With DFT (PBEsol), we obtain for ordered Ge0.5Si0.5O2 (010) (Cmmm, no. 65) (6.1 Å film) a VBM depth below vacuum of 8.0 eV.